First-principles data

1. P-substituted 4H-SiC (P63mc, 2.78% of C atoms replaced, dopant density 1.3×10²¹ cm⁻³), neutral dopant in a periodic supercell, hexagonal site with 4 Si neighbors, undoped r2SCAN lattice parameters, 3m site symmetry, without SOC: TASK on r2SCAN geometries (remark: the same calculation in HSE06 missed its lab check; another form is close in energy, and other methods may prefer it) height of the Fermi level above the valence band top 3.173 eV, optical (conductivity) effective mass of electrons 0.435 m_0, bare free-carrier plasmon energy 2.06 eV
2. bromine-doped SnO2 (space group P42/mnm) with 2.08% of the oxygen substituted (1.1×10²¹ dopant atoms/cm³), periodic array of neutral dopants, at the undoped r2SCAN lattice, site symmetry m, no spin-orbit coupling: HSE06 on r2SCAN geometries (remark: this method missed its lab check; another form is close in energy, and other methods may prefer it) height of the Fermi level above the valence band top 4.075 eV, doping-induced increase in optical bandgap 1.440 eV, optical (conductivity) effective mass of electrons 0.378 m_0, bare free-carrier plasmon energy 2.05 eV
3. Fd-3m Si_(1−x)Bi_x with x = 0.463% (2.3×10²⁰ substitutional Bi atoms per cm³), periodic dopants in charge state q = 0, undoped lattice parameters from r2SCAN, w/o SOC: DFT-r2SCAN (remark: the same calculation in HSE06 missed its lab check) height of the Fermi level above the valence band top 0.880 eV, optical (conductivity) effective mass of electrons 0.325 m_0, bare free-carrier plasmon energy 0.987 eV
4. crystalline InGaZnO4 (R3m) at a substitutional Hf doping level of 3.1×10²¹/cm³ (Ga-site fraction 25%), Ga and Zn ordered into separate layers, periodic impurities in the neutral charge state, lattice vectors from r2SCAN before doping, SOC off: TASK on r2SCAN geometries (remark: the same calculation in HSE06 missed its lab check; the Fermi level is uncertain) height of the Fermi level above the valence band top 4.637 eV, doping-induced increase in optical bandgap 1.975 eV
5. ZnO (P63mc) with Ge on 1.39% of the Zn sites (5.9×10²⁰ cm⁻³), periodic array of neutral dopants, at the undoped r2SCAN lattice, no spin-orbit coupling: DFT-r2SCAN (remark: the same calculation in HSE06 missed its lab check) height of the Fermi level above the valence band top 2.365 eV, doping-induced increase in optical bandgap 1.270 eV, optical (conductivity) effective mass of electrons 0.472 m_0, bare free-carrier plasmon energy 1.85 eV
6. ZnO (P63mc) with F on 2.78% of the O sites (1.2×10²¹ cm⁻³), periodic array of neutral dopants, at the undoped r2SCAN lattice, no spin-orbit coupling: LAK on r2SCAN geometries (remark: the same calculation in HSE06 missed its lab check) height of the Fermi level above the valence band top 2.573 eV, doping-induced increase in optical bandgap 1.246 eV, optical (conductivity) effective mass of electrons 0.474 m_0, bare free-carrier plasmon energy 1.85 eV
7. Fd-3m Si_(1−x)Bi_x with x = 1.85% (9.2×10²⁰ substitutional Bi atoms per cm³), periodic dopants in charge state q = 0, undoped lattice parameters from r2SCAN, w/o SOC: TASK on r2SCAN geometries (remark: the same calculation in HSE06 missed its lab check) height of the Fermi level above the valence band top 1.204 eV, optical (conductivity) effective mass of electrons 0.360 m_0, bare free-carrier plasmon energy 1.87 eV
8. Ce-substituted β-Ga2O3 (C2/m, Ce on Ga sites, Ce/(Ce+Ga) = 4.17 at.%, 1.6×10²¹ cm⁻³), neutral dopant in a periodic supercell, site coordinated by 6 O, undoped r2SCAN lattice parameters, C_s site symmetry, without SOC: TASK on r2SCAN geometries (remark: the same calculation in HSE06 missed its lab check; dopant states pin the Fermi level, so the carrier count is an estimate) height of the Fermi level above the valence band top 4.543 eV, doping-induced increase in optical bandgap 0.486 eV
9. Si3Ge (P-4m2) containing 1.5×10²¹ Bi atoms/cm³ in place of 12.5% of the Ge atoms, atomically ordered alloy, neutral dopants on a regular lattice, r2SCAN cell of the dopant-free crystal, SOC off: DFT-r2SCAN (remark: the same calculation in HSE06 missed its lab check; the Fermi level is uncertain; the sampled k-points may miss some valleys) height of the Fermi level above the valence band top 0.958 eV
10. ZnO:Si (P6₃mc) with [Si] = 5.9×10²⁰ cm⁻³ (1.39% of Zn sites), periodic dopants in charge state q = 0, undoped lattice parameters from r2SCAN, w/o SOC: LAK on r2SCAN geometries (remark: the same calculation in HSE06 missed its lab check) height of the Fermi level above the valence band top 2.598 eV, doping-induced increase in optical bandgap 1.273 eV, optical (conductivity) effective mass of electrons 0.471 m_0, bare free-carrier plasmon energy 1.86 eV
11. crystalline InGaZnO4 (R3m) at a substitutional Ge doping level of 3.1×10²¹/cm³ (Ga-site fraction 25%), Ga and Zn ordered into separate layers, periodic impurities in the neutral charge state, lattice vectors from r2SCAN before doping, SOC off: HSE06 on r2SCAN geometries (remark: this method missed its lab check; the Fermi level is uncertain) height of the Fermi level above the valence band top 4.650 eV, doping-induced increase in optical bandgap 1.661 eV
12. heavily Sb-doped Si3Ge (P-4m2) with 2.08% substitution on the Si sublattice (7.5×10²⁰ cm⁻³), ordered alloy, periodic array of neutral dopants, site beside 2 Si and 2 Ge, at the undoped r2SCAN lattice, site symmetry mm2, no spin-orbit coupling: HSE06 on r2SCAN geometries (remark: this method missed its lab check; another form is close in energy, and other methods may prefer it; the sampled k-points may miss some valleys) height of the Fermi level above the valence band top 1.263 eV, optical (conductivity) effective mass of electrons 0.430 m_0, bare free-carrier plasmon energy 1.55 eV
13. tin-doped InAs (F-43m) with a dopant concentration of 2.8×10²⁰ atoms/cm³ (1.56% of the indium replaced), periodic dopant array, charge state q = 0, cell fixed to the undoped r2SCAN+rVV10 lattice, no SOC: TASK on r2SCAN geometries (remark: the same calculation in HSE06 missed its lab check; the Fermi level is uncertain; the sampled k-points may miss some valleys) height of the Fermi level above the valence band top 1.735 eV, doping-induced increase in optical bandgap 1.179 eV
14. heavily hydrogen-doped In2O3 (Ia-3) with 4.17% oxygen-site substitution (1.9×10²¹ cm⁻³), periodic dopants in charge state q = 0, undoped lattice parameters from r2SCAN, w/o SOC: TASK on r2SCAN geometries (remark: the same calculation in HSE06 missed its lab check; the Fermi level is uncertain) height of the Fermi level above the valence band top 4.192 eV, doping-induced increase in optical bandgap 1.557 eV
15. Te-doped 3C-SiC (F-43m) with 3.7% of the Si sites substituted (1.8×10²¹ cm⁻³), neutral impurities periodically arranged on sites of -43m symmetry, undoped crystal's r2SCAN cell dimensions, no spin-orbit interaction: TASK on r2SCAN geometries (remark: the same calculation in HSE06 missed its lab check; another form is close in energy, and other methods may prefer it; the Fermi level is uncertain) height of the Fermi level above the valence band top 2.887 eV
16. GaN (P63mc) with Se on 1.39% of the N sites (6.1×10²⁰ cm⁻³), periodic array of neutral dopants, at the undoped r2SCAN lattice, no spin-orbit coupling: LAK on r2SCAN geometries (remark: the same calculation in HSE06 missed its lab check) height of the Fermi level above the valence band top 3.616 eV, doping-induced increase in optical bandgap 1.038 eV, optical (conductivity) effective mass of electrons 0.376 m_0, bare free-carrier plasmon energy 1.50 eV
17. 4H-SiC (P63mc) with Sb on 1.56% of the Si sites (7.6×10²⁰ cm⁻³), periodic array of neutral dopants, site beside 4 C (hexagonal), at the undoped r2SCAN lattice, site symmetry 3m, no spin-orbit coupling: TASK on r2SCAN geometries (remark: the same calculation in HSE06 missed its lab check; another form is close in energy, and other methods may prefer it) height of the Fermi level above the valence band top 3.241 eV, optical (conductivity) effective mass of electrons 0.414 m_0, bare free-carrier plasmon energy 1.59 eV
18. Fd-3m Ge_(1−x)P_x with x = 0.463% (2.0×10²⁰ substitutional P atoms per cm³), periodic charge-neutral doping, pristine r2SCAN lattice constants, SOC not included, using the L-valley conduction band edge: DFT-r2SCAN (remark: the same calculation in HSE06 missed its lab check; the sampled k-points may miss some valleys) height of the Fermi level above the valence band top 0.635 eV, doping-induced increase in optical bandgap 0.276 eV, optical (conductivity) effective mass of electrons 0.138 m_0, bare free-carrier plasmon energy 1.42 eV
19. N-doped 3C-SiC (F-43m) with 3.12% of the C sites substituted (1.5×10²¹ cm⁻³), periodic dopants in charge state q = 0, undoped lattice parameters from r2SCAN, w/o SOC: TASK on r2SCAN geometries (remark: the same calculation in HSE06 missed its lab check) height of the Fermi level above the valence band top 2.649 eV, optical (conductivity) effective mass of electrons 0.348 m_0, bare free-carrier plasmon energy 2.45 eV
20. ZnO (P63mc) with Zr on 2.78% of the Zn sites (1.2×10²¹ cm⁻³), periodic array of neutral dopants, at the undoped r2SCAN lattice, no spin-orbit coupling: HSE06 on r2SCAN geometries (remark: this method missed its lab check) height of the Fermi level above the valence band top 3.986 eV, doping-induced increase in optical bandgap 1.696 eV, optical (conductivity) effective mass of electrons 0.523 m_0, bare free-carrier plasmon energy 2.49 eV
21. monoclinic β-Ga2O3 (C2/m) with 1.67% of the Ga atoms replaced by Sn (6.3×10²⁰ cm⁻³), neutral dopant in a periodic supercell, site coordinated by 6 O, undoped r2SCAN lattice parameters, C_s site symmetry, without SOC: DFT-r2SCAN (remark: the same calculation in HSE06 missed its lab check) height of the Fermi level above the valence band top 3.750 eV, doping-induced increase in optical bandgap 0.793 eV, optical (conductivity) effective mass of electrons 0.392 m_0, bare free-carrier plasmon energy 1.49 eV
22. crystalline InGaZnO4 (R3m) at a substitutional Ta doping level of 3.1×10²¹/cm³ (Ga-site fraction 25%), Ga and Zn ordered into separate layers, periodic impurities in the neutral charge state, lattice vectors from r2SCAN before doping, SOC off: DFT-r2SCAN (remark: the same calculation in HSE06 missed its lab check; the band is ill-defined, so it's taken as rigid; dopant states pin the Fermi level, so the carrier count is an estimate) height of the Fermi level above the valence band top 4.127 eV, doping-induced increase in optical bandgap 2.375 eV
23. crystalline InGaZnO4 (R3m) at a substitutional Hf doping level of 3.1×10²¹/cm³ (In-site fraction 25%), Ga and Zn ordered into separate layers, periodic impurities in the neutral charge state, lattice vectors from r2SCAN before doping, SOC off: DFT-r2SCAN (remark: the same calculation in HSE06 missed its lab check) height of the Fermi level above the valence band top 3.658 eV, doping-induced increase in optical bandgap 1.914 eV, optical (conductivity) effective mass of electrons 0.707 m_0, bare free-carrier plasmon energy 2.45 eV
24. tellurium-doped InAs (F-43m) with a dopant concentration of 2.8×10²⁰ atoms/cm³ (1.56% of the arsenic replaced), periodic dopant array, charge state q = 0, cell fixed to the undoped r2SCAN+rVV10 lattice, no SOC: DFT-r2SCAN (remark: the same calculation in HSE06 missed its lab check; the sampled k-points may miss some valleys) height of the Fermi level above the valence band top 1.333 eV, doping-induced increase in optical bandgap 1.294 eV, optical (conductivity) effective mass of electrons 0.233 m_0, bare free-carrier plasmon energy 1.28 eV